First-principles data

1. Zr₂WPtSi₄ (space group Pm): DFT-PBE mean distance from the Zr site to its first shell of neighbours 2.903 Å